{"compound": "single As vacancy near where Al2O3 meets the Ga-terminated (001) face of GaAs", "system": "distance into GaAs from interface 1 of 1.7 Å, interface 1 being the upper (001) face of GaAs with cation termination, against Al2O3, neighbours 4 Ga", "method": "HSE06", "remark": "one site in one model; the defect moves or rebonds away from this site; includes a wider rearrangement of the stack; not converged with the cell's size; this method missed its lab check", "transition level above valence band of GaAs (-1/-3) [eV]": 1.05, "transition level below conduction band of GaAs (-1/-3) [eV]": 0.20, "transition level above valence band of amorphous Al2O3 (-1/-3) [eV]": 3.80, "transition level below conduction band of amorphous Al2O3 (-1/-3) [eV]": 1.63}